Simulation summary

Compound & Space group & Theory & Lowest optical phonon at the zone centre (negative if imaginary) [cm⁻¹] \\
\hline
LaMgSi & I41md & PET-OMAD-S (machine-learned potential) & 58.34 \\